Simulation summary

According to AM05, Nb substituting for Zr in α-Zr (space group P63/mmc) (1 in 36) has a N(E) within ~0.4 eV of E$_F$ of 1.223 states/eV per atom.
At the GGA-PBEsol level, Pb at the Cd position (Pb$_{Cd}$) (next to 8 Cd and 2 Sb) in Cd$_6$SnSb (space group P4/mmm) (4.17% Pb substitution) shows a N(E) within ~0.4 eV of E$_F$ of 0.335 states/eV per atom.
At the r2SCAN meta-GGA level, Co substituting for Zn in Zn2C (space group Pnnm) (1 in 16) shows a N(E) within ~0.4 eV of E$_F$ of 0.167 states/eV per atom.
According to DFT-LDA, TiMoCo (space group Ima2) has a N(E) within ~0.4 eV of E$_F$ of 1.077 states/eV per atom.
According to WC, L10 PdAu (remark: doubtful) has a N(E) within ~0.4 eV of E$_F$ of 0.731 states/eV per atom.
At the r2SCAN+rVV10 level, Sn$_2$S$_3$Te (space group P3m1) shows a N(E) within ~0.4 eV of E$_F$ of 0.228 states/eV per atom.
At the AM05 level, N at the C position (N$_{C}$) (next to 3 Si and 1 Ta) in TaSiC$_2$ (space group P6$_3$mc) (25% N substitution) shows a N(E) within ~0.4 eV of E$_F$ of 0.493 states/eV per atom.
According to PBE+D3(BJ), the neutral Nb vacancy (V$_{Nb}$) in NbWSe$_4$ (space group Pmmn) (periodic cell with 24 atoms) has a N(E) within ~0.4 eV of E$_F$ of 0.571 states/eV per atom.
According to GGA-PBE, the neutral O vacancy (V$_{O}$) (next to 1 Re and 1 W) in WReO$_6$ (space group P4/mmm) (periodic cell with 32 atoms) has a N(E) within ~0.4 eV of E$_F$ of 0.256 states/eV per atom.
According to DFT-LDA, bcc Cr (remark: doubtful) has a N(E) within ~0.4 eV of E$_F$ of 0.737 states/eV per atom, a Drude plasma energy ħω_p averaged over directions of 7.441 eV and an orientationally averaged ρλ figure of merit of 5.618 10⁻¹⁶ Ω m².
At the GGA-PBE level, Ti₂CrWC₄ (space group R-3m, #166) shows a N(E) within ~0.4 eV of E$_F$ of 0.498 states/eV per atom and a highest Γ-point phonon frequency of the simulation cell of 721.2 1/cm.
According to GGA-PBE, Ta at the Hf position (Ta$_{Hf}$) in HfNb$_2$CN$_2$ (space group P$\bar{3}$m1) (on 1 of 4 sublattice sites) has a N(E) within ~0.4 eV of E$_F$ of 0.377 states/eV per atom.
At the SCAN level, Si2CGe (space group P3m1) shows a N(E) within ~0.4 eV of E$_F$ of 0.125 states/eV per atom.
According to GGA-PBE, a neutral C vacancy in Si4Ge3C (space group P-43m) (32-atom cell) has a N(E) within ~0.4 eV of E$_F$ of 0.223 states/eV per atom.
According to rev-vdW-DF2, B substituting for Si (site 1 of 3) in WSiC2 (space group P3m1) (16.7% B) has a N(E) within ~0.4 eV of E$_F$ of 0.335 states/eV per atom.
According to GGA-PBE, a neutral Cu vacancy in a sheet of CuTe (32-atom cell) has a N(E) within ~0.4 eV of E$_F$ of 0.429 states/eV per atom.
According to r2SCAN meta-GGA, In at the Sn position (In$_{Sn}$) in zinc-blende SnGe (25% In substitution) has a N(E) within ~0.4 eV of E$_F$ of 0.304 states/eV per atom.
At the r2SCAN meta-GGA level, Fe at the Cu position (Fe$_{Cu}$) (next to 12 Cu) in Cu$_3$Ge (space group P$\bar{6}$m2) (16.7% Fe substitution) shows a N(E) within ~0.4 eV of E$_F$ of 0.424 states/eV per atom, a near-E$_F$ spin polarization of -31.88 %, a net magnetic moment of the simulation cell (spin only) of 2.957 μ_B and a highest spin moment of any atom of 3.013 μ_B.
At the PBE+D4 level, a neutral Rb vacancy (V$_{Rb}$) (site 1 of 8) in Rb (space group P1) (periodic cell with 24 atoms) shows a N(E) within ~0.4 eV of E$_F$ of 0.896 states/eV per atom.
At the r2SCAN meta-GGA level, the neutral S vacancy (V$_{S}$) in SnPtSSe$_3$ (space group P3m1) (periodic cell with 24 atoms) shows a N(E) within ~0.4 eV of E$_F$ of 0.140 states/eV per atom.
At the WC level, WTaTe$_4$ (space group P$\bar{6}$m2) shows a N(E) within ~0.4 eV of E$_F$ of 0.440 states/eV per atom.
According to LAK, the neutral C vacancy (V$_{C}$) in CSi$_5$ (space group P$\bar{6}$m2) (periodic cell with 36 atoms) (remark: doubtful: a label or description may not fit the structure that was computed) has a N(E) within ~0.4 eV of E$_F$ of 0.193 states/eV per atom.
According to DFT-LDA, the neutral O vacancy (V$_{O}$) (site 3 of 4) in NbTi$_3$O$_8$ (space group P2/m) (periodic cell with 24 atoms) (remark: doubtful) has a N(E) within ~0.4 eV of E$_F$ of 0.266 states/eV per atom.
According to r2SCAN meta-GGA, the neutral Ni vacancy (V$_{Ni}$) in CoNiSi$_4$ (space group Fddd) (periodic cell with 24 atoms) has a N(E) within ~0.4 eV of E$_F$ of 0.218 states/eV per atom.
At the r2SCAN+D3(BJ)-ATM level, O at the C position (O$_{C}$) in Zr$_3$CN (space group R3c) (on 1 of 6 sublattice sites) shows a N(E) within ~0.4 eV of E$_F$ of 0.541 states/eV per atom.
According to GGA-PBEsol, Mg$_3$Ni$_{20}$B$_6$ (space group Fm$\bar{3}$m) (remark: doubtful) has a N(E) within ~0.4 eV of E$_F$ of 0.735 states/eV per atom.
According to vdW-DF-cx, Hf$_3$ZrC$_2$N$_2$ (space group Pmm2) has a N(E) within ~0.4 eV of E$_F$ of 0.206 states/eV per atom.
At the r2SCAN meta-GGA level, Bi at the vanadium position (Bi$_{V}$) in rutile VO$_2$ (on 1 of 8 sublattice sites) shows a N(E) within ~0.4 eV of E$_F$ of 0.357 states/eV per atom, a near-E$_F$ spin polarization of 94.08 %, a net magnetic moment of the simulation cell (spin only) of 6.002 μ_B and a highest spin moment of any atom of 0.888 μ_B.
According to GGA-PBE, As at the Si position (As$_{Si}$) in TiTaSi$_2$ (space group Immm) ((010) biaxial strain ε$_∥$ = +1% (ordered-cell indexing), 1 of 16 sublattice sites) has a N(E) within ~0.4 eV of E$_F$ of 0.518 states/eV per atom.
According to GGA-PBEsol, a neutral Sn vacancy in CdSnPAs (space group R3m) (28-atom cell) has a N(E) within ~0.4 eV of E$_F$ of 0.276 states/eV per atom.
At the r2SCAN meta-GGA level, Hf substituting for Nb in TaNbC2 (space group P4/mmm) (1 in 8) shows a N(E) within ~0.4 eV of E$_F$ of 0.317 states/eV per atom.
According to DFT-LDA, Cd at the Au position (Cd$_{Au}$) in YAu$_4$Ag (space group F$\bar{4}$3m) (on 1 of 16 sublattice sites) has a N(E) within ~0.4 eV of E$_F$ of 0.468 states/eV per atom.